Calculated properties

formula  space group  case  experiment  functional  result
CHF3  P63  8 GPa  -  rVV10  volume 9 Å³ per atom
TiIrNi2Ge2  P4mm  -  -  HSE12s  lowest optical phonon at the zone centre (negative if imaginary) 20.97 cm⁻¹
GdY2Ag3In3  Amm2  -0.5% (001) biaxial strain  -  PBEsol  net moment 0.8 μB per atom
GaAl4Sb2As3  I-4m2  -  -  SG4  elastic constant C13 49.70 GPa; elastic constant C33 91.44 GPa; elastic constant C44 42.86 GPa; Poisson's ratio (Hill average) 0.279; Vickers hardness (empirical estimate) 5.092 GPa; longitudinal speed of sound in a polycrystal 5.064 km/s
TaSn3Se8  P-3m1  -  -  HSE06  computed band gap 0.0 eV
UGe3  Pm-3m  -  -  LDA  density of states within about 0.4 eV of the Fermi level 1.114 states/eV per atom
CaGeO3 wollastonite  P-1  +2.4% biaxial strain in the (001) plane  -  r2SCAN  energy relative to the unstrained cell 8.106 meV/atom; mean in-plane stress, positive in tension 3.870 GPa
WPt7  I4/mmm  -  -  LAK  volume 16 Å³ per atom
Al3Sb2As  Cmcm  -  -  r2SCAN  lattice constant a 12.09 Å; lattice constant b 6.925 Å; lattice constant c 6.206 Å; density 5.106 g/cm³; mean distance to the nearest neighbour 2.701 Å; shortest distance from As to its first shell of neighbours 2.605 Å
VGe  P213  -  -  PET-OMat-S (machine-learned potential)  longitudinal speed of sound in a polycrystal 5.734 km/s; transverse speed of sound in a polycrystal 2.971 km/s; elastic Debye temperature 405.4 K
PbZrO3  R-3c  +4.5% shear, axes [1-100] and [0001]  unstrained PbZrO3 (Pbam): refractive index = 2.2 (at 589 nm, greatest principal value)  PBEsol  onset of strong absorption (10 per μm) 3.381 eV; reflectance at 589 nm 22.96 %; refractive index at 589 nm 2.840; extinction coefficient at 589 nm 0.000; refractive index at 193 nm 2.402; extinction coefficient at 193 nm 2.288
Mo2Re2SSe7  Cm  -  -  rev-vdW-DF2  computed band gap 0.0 eV